Computed values

| formula | symmetry | theory | volume [Å³/atom] |
|---|---|---|---|
| InGaSeTe | R3m | PBE+D4 | 29.5 |